DFT results

InGaZnO4 (amorphous, 6.9 surface OH per nm²), surface Zn atom (bonded to 3 O, and to F of the adsorbate; 1.2 Å below the adsorbate-free surface's top heavy atom) beside reacted MoF6 (turned into F6MoO (with O from the slab, on In and Zn)), surface coverage 0.86 nm⁻²
functional: r2SCAN ΔSCF on r2SCAN+rVV10 geometries
remark: its lab check passed, but had no case like this; one small patch, and a learned potential made the glass; the surface is metastable, as it has a lower form; its calibration, in a metal, may not carry over; other products may be lower
Zn 2p3/2 core-level binding energy (CLBE, from the surface's pre-adsorption vacuum level, aligned to one measured peak): 1026.98 eV

hydroxylated (0001) surface of wurtzite ZnO with 5.6 bridging OH groups per nm², surface Zn atom (bonded to 3 O, and to N of the adsorbate; 0.7 Å below the adsorbate-free surface's top heavy atom) beside the adsorbed product of the step O-H* + Hf(NMe2)4 → O-Hf(NMe2)3* + HNMe2, surface coverage 0.92 nm⁻²
functional: r2SCAN ΔSCF on r2SCAN+rVV10 geometries
remark: its lab check passed, but had no case like this; the slab has an unscreened polarization field; the slab's own field lowers the top's lines by roughly 0.2 eV against the substrate's; its calibration, in a metal, may not carry over; the product may have lower forms
Zn 2p3/2 core-level binding energy (CLBE, from the surface's pre-adsorption vacuum level, aligned to one measured peak): 1024.10 eV